OFR2 run on Au5Ni (P4/mmm, no. 123) finished: average volume per atom = 16.0 Å³/atom
hybrid DFT (HSE06) run on Mn3Ga2Al (Cmmm, no. 65) (remark: doubtful) finished: average volume per atom = 16.1 Å³/atom
PBE0 run on ordered Mg0.2Hg0.8Se0.4Te0.6 (R3m, no. 160) finished: average volume per atom = 32.5 Å³/atom
DFT (r2SCAN) run on Sc2NiAs (Amm2, no. 38) finished: average volume per atom = 17.7 Å³/atom